amorphous In-Zn oxide (In:Zn = 1:1), In atom (bonded to 6 O; 3.66 Å from the defect) at an O vacancy (charge +2; the missing O was bonded to 4 In; nearest metals In at 2.3 Å, In at 2.3 Å, In at 2.3 Å, In at 2.5 Å and In at 3.3 Å) by r²SCAN (remark: such values missed their lab check, which had only other elements; a learned potential made the glass; the structure isn't a minimum in HSE06; includes a lasting rearrangement of the glass) => C_Q(¹¹⁵In) -144 MHz, quadrupole asymmetry parameter η 0.82
InGaZnO4 (amorphous, quench rate = 270 K/ps), In atom (bonded to 6 O; 3.83 Å from the defect) at an O vacancy holding one H (charge -1; as H on metal; the missing O was bonded to 2 In and 1 Ga; nearest metals Zn at 1.7 Å, In at 2.0 Å, In at 2.5 Å, Zn at 3.0 Å and Ga at 3.5 Å) by r²SCAN (remark: such values missed their lab check, which had only other elements; a learned potential made the glass; it may ionize in a larger cell; metals trap two of the electrons, and in HSE06 such forms are almost never as stable as charge +1) => C_Q(¹¹⁵In) 260 MHz, quadrupole asymmetry parameter η 0.26
amorphous multicomponent oxide with In, Ga and Zn cations in a mole ratio of 4:1:1, In atom (bonded to 7 O at 2.05 to 2.55 Å), defect-free, quenched sample 3 by HSE06 on r²SCAN geometries (remark: such values missed their lab check, which had only other elements; a learned potential made the glass) => C_Q(¹¹⁵In) -342 MHz
amorphous multicomponent oxide with In, Ga and Zn cations in a mole ratio of 10:1:1, In atom (bonded to 6 O at 2.10 to 2.46 Å), defect-free, quenched sample 1 by r²SCAN (remark: such values missed their lab check, which had only other elements; a learned potential made the glass; the sign means little, as η is near 1) => C_Q(¹¹⁵In) 188 MHz, quadrupole asymmetry parameter η 0.92
amorphous multicomponent oxide with In, Ga and Zn cations in a mole ratio of 4:2:3, In atom (bonded to 7 O; to 6 O without the defect; 2.84 Å from the defect) at interstitial H (charge +1; as a hydroxyl; nearest metals In at 2.7 Å, Ga at 2.7 Å, In at 2.8 Å, In at 2.8 Å and Ga at 3.2 Å) by LAK on r²SCAN geometries (remark: such values missed their lab check, which had only other elements; a learned potential made the glass) => C_Q(¹¹⁵In) -202 MHz
amorphous In-Ga-O with In:Ga = 3:1, In atom (bonded to 6 O; 3.41 Å from the defect) at interstitial H (charge +1; as a hydroxyl; nearest metals Ga at 2.3 Å, In at 2.6 Å, In at 2.8 Å, In at 3.0 Å and In at 3.0 Å) by LAK on r²SCAN geometries (remark: such values missed their lab check, which had only other elements; a learned potential made the glass) => C_Q(¹¹⁵In) 281 MHz
amorphous In-Zn-O with In:Zn = 1:3, In atom (bonded to 6 O; 3.08 Å from the defect) at interstitial H (charge -1; as H on metal; nearest metals In at 2.0 Å, In at 2.1 Å, Zn at 2.4 Å, Zn at 2.6 Å and Zn at 2.7 Å) by r²SCAN (remark: such values missed their lab check, which had only other elements; a learned potential made the glass; usually not the lowest form at this charge) => C_Q(¹¹⁵In) -69 MHz, quadrupole asymmetry parameter η 0.70
amorphous In-Ga-O with In:Ga = 1:1, In atom (bonded to 5 O; 2.50 Å from the defect) at an O vacancy (charge +2; the missing O was bonded to 4 In; nearest metals In at 2.1 Å, In at 2.2 Å, In at 2.5 Å, In at 2.7 Å and Ga at 3.7 Å) by HSE06 on r²SCAN geometries (remark: such values missed their lab check, which had only other elements; a learned potential made the glass; the sign means little, as η is near 1) => C_Q(¹¹⁵In) 223 MHz
amorphous In-Ga-O with In:Ga = 2:1, In atom (bonded to 5 O at 2.05 to 2.60 Å), defect-free, quenched sample 2 by r²SCAN (remark: such values missed their lab check, which had only other elements; a learned potential made the glass) => C_Q(¹¹⁵In) 185 MHz, quadrupole asymmetry parameter η 0.48
amorphous In-Ga-Zn oxide (In:Ga:Zn = 1:1:4), In atom (bonded to 5 O; 3.99 Å from the defect) at an O vacancy (charge 0; the missing O was bonded to 4 Zn; nearest metals Zn at 1.7 Å, Zn at 1.9 Å, Zn at 1.9 Å, Zn at 3.0 Å and In at 3.4 Å) by LAK on r²SCAN geometries (remark: such values missed their lab check, which had only other elements; a learned potential made the glass) => C_Q(¹¹⁵In) -180 MHz
amorphous In2O3, In atom (bonded to 6 O at 2.13 to 2.26 Å), defect-free, quenched sample 4 by LAK on r²SCAN geometries (remark: such values missed their lab check, which had only other elements; a learned potential made the glass) => C_Q(¹¹⁵In) 118 MHz
amorphous multicomponent oxide with In, Ga and Zn cations in a mole ratio of 3:1:1, In atom (bonded to 6 O at 2.11 to 2.33 Å), defect-free, quenched sample 1 by HSE06 on r²SCAN geometries (remark: such values missed their lab check, which had only other elements; a learned potential made the glass) => C_Q(¹¹⁵In) -203 MHz
amorphous multicomponent oxide with In, Ga and Zn cations in a mole ratio of 3:1:2, In atom (bonded to 6 O at 2.15 to 2.29 Å), defect-free, quenched sample 3 by r²SCAN (remark: such values missed their lab check, which had only other elements; a learned potential made the glass) => C_Q(¹¹⁵In) -126 MHz, quadrupole asymmetry parameter η 0.81
amorphous multicomponent oxide with In, Ga and Zn cations in a mole ratio of 3:2:1, In atom (bonded to 6 O at 2.12 to 2.56 Å), defect-free, quenched sample 1 by r²SCAN with semicore states (remark: such values missed their lab check, which had only other elements; a learned potential made the glass; the sign means little, as η is near 1) => C_Q(¹¹⁵In) 165 MHz
amorphous In-Ga oxide (In:Ga = 1:2), In atom (bonded to 5 O at 2.10 to 2.29 Å), defect-free, quenched sample 2 by r²SCAN (remark: such values missed their lab check, which had only other elements; a learned potential made the glass) => C_Q(¹¹⁵In) 274 MHz, quadrupole asymmetry parameter η 0.21
amorphous multicomponent oxide with In, Ga and Zn cations in a mole ratio of 2:1:1, In atom (bonded to 6 O at 2.14 to 2.26 Å) (the higher in coupling of 2 such), defect-free, quenched sample 3 by r²SCAN with semicore states (remark: such values missed their lab check, which had only other elements; a learned potential made the glass) => C_Q(¹¹⁵In) 188 MHz